First-principles data

Calculations on double perovskite TaScCa₂O₆ with r2SCANh yield a static dielectric constant of 28.5.